Computed values

KIr2P2 in I4/mmm / r2SCAN meta-GGA / resistivity ρ at 300 K: 22 μΩ cm
intermetallic TcRh3 in R-3m / r2SCAN meta-GGA / resistivity ρ at 300 K: 12 μΩ cm
Li9MgB9 in P-6m2 / r2SCAN meta-GGA / resistivity ρ at 300 K: 11 μΩ cm
intermetallic YbIn3 in Pm-3m / r2SCAN meta-GGA / resistivity ρ at 300 K: 10 μΩ cm